Calculations on a neutral vacant molybdenum site (Va_Mo) in alpha-MoTe2 (24-atom supercell, Te-rich conditions) with rev-vdW-DF2 (remark: doubtful) yield a formation energy of 2.16 eV.
With SevenNet-l3i5 (machine-learned potential), we obtain for the neutral hydrogen interstitial (H_i) in Ga3AlN4 (P-43m, #215) (32-atom supercell, referenced to the pure elements) a formation energy of 1.59 eV.